Calculated properties

Compound & System & Theory & Remark & Result \\
\hline
α-quartz silicon dioxide & Be substitutional on Si ($\mathrm{Be_{Si}}$), charge -1, spin 1/2, about C1 symmetry, nucleus: O with 1 Si at 1.62 Å and 1 Be at 1.64 Å, 2.27 Å from the atom with the most spin & r2SCAN on HSE06 geometries & - & nuclear quadrupole coupling constant of ¹⁷O -6.95 MHz; net unpaired spin inside the atomic Voronoi polyhedron 0.456 electrons \\
bare TiN(100) surface & reaction HfCl4 → HfCl3* + Cl* at a full inhibitor layer of acetylacetone (enol) (bound by Hacac → C5H7O2* + ½ H2; 3.4 per nm²), less one molecule per cell,, cell footprint 1.78 nm² & optB88-vdW//r2SCAN+rVV10 & not checked against measurements; the top may be a constrained point on the way into the layer & transition-state energy referenced to the reactants at infinite separation -0.94 eV; inhibitor-induced shift in transition-state energy (inhibited minus uninhibited surface, each at its best site) 0.90 eV \\
gaseous GeClI⁻ & doublet, anion of: chloroiodogermylene & ωB97X-D3(BJ) & - & harmonic vibrational frequency of mode 1 of 3 (ascending order) 94 cm^-1; harmonic vibrational frequency of mode 2 of 3 (ascending order) 196 cm^-1; harmonic vibrational frequency of mode 3 of 3 (ascending order) 313 cm^-1 \\
a-In–Ga–Zn–O with cation ratio In:Ga:Zn = 4:1:1 & O atom (bonded to 4 In at 2.11 to 2.40 Å), no defects, quench #3 & LAK on r2SCAN geometries & such values missed their lab check; a learned potential made the glass & nuclear quadrupole coupling constant C_Q of ¹⁷O 2.72 MHz \\